At the r²SCAN+rVV10 with HSE06 band edges level, Rh(001) bonded to Sr-terminated SrHfO3(101) (orthorhombic perovskite structure) shows an n-type SBH of 2.76 eV.

At the r²SCAN+rVV10 level, P-3m1 MgI2(0001) on Cmc21 Ag2GeS3(100) shows a work of separation W_sep of 0.212 J/m², a smallest cross-interface atomic separation of 3.53 Å and an interface dipole potential step ΔV of -0.195 eV.